{"formula": "BeAg2Br4", "sg": "No. 121", "xc": "SCAN+rVV10", "mh* (harmonic average over directions) [m_0]": 0.943}
{"formula": "CaMgPH", "sg": "No. 129", "xc": "LDA (VWN)", "mh* (harmonic average over directions) [m_0]": 0.812}
{"formula": "MgZrIrAl", "sg": "No. 216", "xc": "DFT-r2SCAN", "mh* (harmonic average over directions) [m_0]": 0.602}
{"formula": "Ba2Ag5SbSe5S", "sg": "No. 8", "xc": "r2SCAN+rVV10", "mh* (harmonic average over directions) [m_0]": 0.875}
{"formula": "CaLa2SnO6", "sg": "No. 146", "xc": "DFT-PBEsol", "mh* (harmonic average over directions) [m_0]": 1.477, "Voigt–Reuss–Hill shear modulus [GPa]": 52.73, "Young's modulus (Voigt–Reuss–Hill average) [GPa]": 135.7, "elastic stiffness constant C11 [GPa]": 227.8, "elastic stiffness constant C12 [GPa]": 113.8}
{"formula": "Cs2CaThSe4", "sg": "No. 10", "xc": "DFT-r2SCAN", "mh* (harmonic average over directions) [m_0]": 0.956, "highest Γ-point phonon frequency of the simulation cell [1/cm]": 198.4}
{"formula": "Ga2BiPO8", "sg": "Cmmm", "xc": "r2SCAN+D4", "remark": "doubtful: the gap is so narrow that the bands may be inverted", "mh* (harmonic average over directions) [m_0]": 1.707}
{"formula": "LuScTi2O7", "sg": "No. 5", "xc": "TASK", "remark": "doubtful", "mh* (harmonic average over directions) [m_0]": 1.850}
{"formula": "BeMgZn2S4", "sg": "No. 111", "xc": "DFT (LDA)", "mh* (harmonic average over directions) [m_0]": 0.517, "Voigt–Reuss–Hill shear modulus [GPa]": 34.92, "Young's modulus (Voigt–Reuss–Hill average) [GPa]": 91.77, "highest Γ-point phonon frequency of the simulation cell [1/cm]": 513.6, "ΔE_mix vs. P-43m BeZn3S4 and P-43m BeMg3S4 [meV atom⁻¹]": 9.549, "νH": 0.314}
{"formula": "Cs2MgSnTe4", "sg": "No. 121", "xc": "rMS-RPBEl", "mh* (harmonic average over directions) [m_0]": 0.742}
{"formula": "GeSnS4", "sg": "I-4", "xc": "DFT-PBEsol", "mh* (harmonic average over directions) [m_0]": 0.566, "Voigt–Reuss–Hill shear modulus [GPa]": 10.16, "Young's modulus (Voigt–Reuss–Hill average) [GPa]": 25.40, "elastic stiffness constant C11 [GPa]": 31.29, "elastic stiffness constant C12 [GPa]": 0.27}
{"formula": "Na2LiP", "sg": "No. 194", "xc": "DFT-r2SCAN", "mh* (harmonic average over directions) [m_0]": 0.753}